Calculated properties

Within r2SCAN, Ho$_2$Ni$_2$In intermetallic (space group Cmmm) is found to have a permittivity at 633 nm (ε1) of -6.3 and a permittivity at 633 nm (ε2) of 16.

Sc$_2$Mg$_2$Ni intermetallic (space group I4/mmm) was studied in r2SCAN, where its formation energy equals -0.22 eV per atom.

Within r2SCAN+rVV10, C$_7$H$_{18}$Br$_2$N$_4$OPdS (space group P$\bar{1}$) is found to have an electrons per atom (filled shells, Br 4p) of 5.6 and a band centre from the valence band top (filled shells, Br 4p) of -1.33 eV.

Within r2SCAN, the calcium silver germanide Ca$_3$AgGe$_3$ (space group Cmcm) is found to have a reflectance (450 nm) of 48 %, a reflectance (550 nm) of 46 %, a reflectance (633 nm) of 48 % and a reflectance (650 nm) of 48 %.

Pb3CdCl8 (space group C222) was studied in HSE06, where its calculated least direct gap equals 3.61 eV, its calculated band gap with spin-orbit coupling equals 2.74 eV and its calculated least direct gap with spin-orbit coupling equals 2.75 eV.

the rubidium copper plutonium sulfide Rb$_2$Cu$_2$PuS$_4$ (space group C2/m) was studied in r2SCAN, where its electron density of states mass equals 11 m_e, its effective density of conduction states at 300 K equals 9.1e+20 per cm³, its distance to the next conduction band of its spin equals 0.06 eV, its hole mass equals 2.4 m_e, its hole density of states mass equals 6.0 m_e and its effective density of valence states at 300 K equals 3.6e+20 per cm³.

Within r2SCAN+rVV10, C8H17NSSi (space group P-1) is found to have a field gradient Vzz (S) of -19.0 ×10²¹ V/m², a field gradient's asymmetry (S) of 0.92, a quadrupole coupling size (S) of 31.9 MHz and a highest NQR line (S) of 18.1 MHz.

Cs2NaErBr6 (space group Fm-3m) was studied in r2SCAN+rVV10, where its distance to the next valence band equals 0.00 eV.

Ba$_3$In$_2$Ga$_2$ intermetallic (space group Immm) was studied in r2SCAN, where its mean Bader charge (Ba) equals 1.19 e, its mean Bader charge (In) equals -1.06 e and its mean Bader charge (Ga) equals -0.72 e.

Nb$_3$MoIr$_4$ intermetallic (space group Pmmm) was studied in r2SCAN, where its states at Fermi level with spin-orbit coupling equals 0.72 per eV per atom.

Within r2SCAN, Pt$_5$Zn$_4$Ga intermetallic (space group P4/mmm) is found to have a reflectance (450 nm) of 48 %, a reflectance (550 nm) of 54 %, a reflectance (633 nm) of 59 % and a reflectance (650 nm) of 59 %.

Sr$_2$AgAu$_4$Sn$_3$ intermetallic (space group P$\bar{4}$m2) was studied in r2SCAN, where its states at Fermi level with spin-orbit coupling equals 0.34 per eV per atom.

Within r2SCAN+rVV10, TlErSe2 (space group R-3m) is found to have an electron density of states mass of 2.5 m_e, an effective density of conduction states at 300 K of 1e+20 per cm³, a distance to the next conduction band of 0.06 eV, a hole mass of 0.28 m_e, a hole density of states mass of 0.31 m_e and an effective density of valence states at 300 K of 4.4e+18 per cm³.

BaCa$_5$Au$_6$ intermetallic (space group P2/m) was studied in r2SCAN, where its bulk modulus equals 50 GPa.

MnHPO$_3$ (space group P2$_1$/c) was studied in r2SCAN+U, where its nearest neighbours (H–P) equals 1.40 Å, its nearest neighbours (P–O) equals 1.51 Å and its nearest neighbours (Mn–O) equals 2.07 Å.

ε-Cu$_3$Sn (space group Cmcm) was studied in r2SCAN, where its permittivity at 633 nm (ε1) equals 0.32 and its permittivity at 633 nm (ε2) equals 16.

the barium gallium bismuth oxide Ba$_2$GaBiO (space group P2$_1$/m) was studied in r2SCAN+rVV10, where its formation energy equals -1.58 eV per atom.

Within HSE06, DyAsSe (space group Pnma) (remark: 4f levels left out) is found to have a calculated band gap of 0.00 eV.

When Mg2V2O7 (triclinic, P-1) is measured, the density is 3.1 g/cm³ (observed density). Within r2SCAN, the magnesium vanadium oxide Mg$_2$V$_2$O$_7$ (space group C2/m) is found to have a shear modulus of 45.1 GPa, a Young's modulus of 119 GPa, a Poisson ratio of 0.32, a density of 3.29 g/cm³, a hydrostatic bulk modulus of 111 GPa and a universal anisotropy index of 0.42.

cubic BaBiO3 (space group Fm-3m) was studied in HSE06 + SOC, where its electron density of states mass equals 0.52 m_e, its effective density of conduction states at 300 K equals 9.5e+18 per cm³, its hole mass equals 0.47 m_e, its hole density of states mass equals 3.6 m_e and its effective density of valence states at 300 K equals 1.7e+20 per cm³.

Hf$_3$NiIr$_2$Ga$_2$Al (space group Amm2) was studied in r2SCAN, where its reflectance (450 nm) equals 49 %, its reflectance (550 nm) equals 47 %, its reflectance (633 nm) equals 54 % and its reflectance (650 nm) equals 54 %.

Ti$_9$NbZn$_2$ intermetallic (space group P4/mmm) was studied in r2SCAN, where its formation energy equals -0.04 eV per atom.

Within r2SCAN, 119Sn Mössbauer spectroscopy of BaLa$_2$Ag$_2$Sn$_2$ intermetallic (space group R$\bar{3}$m) is found to have an isomer shift against CaSnO3 or SnO2 (Sn) of 1.90 mm/s, a quadrupole splitting (Sn) of 0.74 mm/s, a field gradient Vzz (Sn) of -8.94 ×10²¹ V/m² and a field gradient's asymmetry (Sn) of 0.00.

Within r2SCAN, Ti3TaRu2 (space group P4/mmm) is found to have a formation energy of -0.55 eV per atom.

the cesium actinium protactinium sulfide Cs$_2$Ac$_2$PaS$_6$ (space group C2/m) was studied in HSE06, where its calculated band gap equals 2.17 eV.

Within r2SCAN, Ca2Pd4Sn3Ge (space group P-4m2) is found to have a shear modulus of 15.8 GPa, a Young's modulus of 44.6 GPa, a Poisson ratio of 0.41, a density of 7.21 g/cm³, a hydrostatic bulk modulus of 83.4 GPa and a universal anisotropy index of 0.59.

Within r2SCAN+U+rVV10, the nickel rhenium oxide NiRe$_2$O$_8$ (space group C2/m) is found to have a sizes of spin moments (with spin-orbit coupling, Ni) of 1.72 μB and a net spin moment (with spin-orbit coupling) of 2.00 μB per formula unit.

Within r2SCAN + SOC, MgFe$_2$Pd$_8$ intermetallic (space group C2/m) is found to have a magnetic anisotropy constant of 0.62 MJ/m³, a magnetic anisotropy energy of 0.31 meV per magnetic atom, a magnetic anisotropy field of 2.5 T, a magnetic hardness parameter of 1.44, a bound on the energy product of 74 kJ/m³ and a spin magnetisation of 0.61 T.

CaMg$_3$Ni$_2$ intermetallic (space group P6/mmm) was studied in r2SCAN, where its states at the Fermi level equals 0.58 per eV per atom.

Within r2SCAN, Hf$_2$Ga$_2$Al$_3$ intermetallic (space group C2/m) is found to have a plasma frequency of 4.13 eV, a rms Fermi velocity of 6.56 ×10⁵ m/s, a resistivity times mean free path of 19.6 ×10⁻¹⁶ Ω m², a lowest plasma frequency of 3.77 eV, a highest plasma frequency of 4.59 eV and a resistivity times mean free path along best axis of 16.1 ×10⁻¹⁶ Ω m².

Within r2SCAN, LaZrPd$_2$ intermetallic (space group P4/mmm) is found to have a nearest neighbours (Zr–Pd) of 2.82 Å and a nearest neighbours (La–Pd) of 3.30 Å.

Within r2SCAN+rVV10, the yttrium magnesium sulfide Y$_4$MgS$_2$ (space group Cmcm) is found to have a plasma frequency of 2.20 eV, a rms Fermi velocity of 2.75 ×10⁵ m/s, a resistivity times mean free path of 30.5 ×10⁻¹⁶ Ω m², a lowest plasma frequency of 1.56 eV, a highest plasma frequency of 2.81 eV and a resistivity times mean free path along best axis of 20.0 ×10⁻¹⁶ Ω m².